With harmonic transition-state theory on r²SCAN+rVV10//rev-vdW-DF2, we obtain for the surface reaction SiCl3N(C(CH3)(NCH3))(CH3)(ads) → SiCl2N(C(CH3)(NCH3))(CH3)(ads) + Cl(ads) on RhSi(011) (MnP structure, Si termination, b < a < c) (remark: the same calculation in rev-vdW-DF2 missed its lab check on barriers; a lower, chelated state may have been missed; the saddle is mainly another motion than the bond's breaking) a log10 of the forward rate constant in s⁻¹ (200 °C) of 6.9, a log10 of the forward rate constant in s⁻¹ (300 °C) of 7.9 and a log10 of the forward rate constant in s⁻¹ (400 °C) of 8.5. Calculations on the reaction Ir(MeCp)* + H* → Ir* + MeCpH* on Ir(211) (MeCpH: 1-methylcyclopentadiene) with harmonic transition-state theory on r²SCAN+rVV10//rev-vdW-DF2 (remark: the same calculation in rev-vdW-DF2 missed its lab check on barriers; the saddle is only one stage's, and another may be higher; the barrier may be too low, as DFT didn't follow the whole path; DFT didn't follow the whole path) yield a log10 of the forward rate constant in s⁻¹ (200 °C, per site at unit coverages) of -8.6, a log10 of the forward rate constant in s⁻¹ (300 °C, per site at unit coverages) of -5.1, a log10 of the forward rate constant in s⁻¹ (400 °C, per site at unit coverages) of -2.7 and a log10 of the backward rate constant in s⁻¹ (300 °C, per site at unit coverages) of 0.2.